| compound | space group | case | method | remark | result |
|---|---|---|---|---|---|
| KHBr2 | R-3m, #166 | - | r2SCAN meta-GGA | - | harmonic mean of the directional hole effective masses 1.522 m_0; Hill shear modulus 1.20 GPa; VRH-averaged elastic modulus E 3.46 GPa; stiffness matrix element C11 11.13 GPa; stiffness matrix element C12 8.07 GPa |
| C3H2F6O4S2 | P21, #4 | at 4 GPa | EV93 | doubtful | harmonic mean of the directional hole effective masses 6.776 m_0 |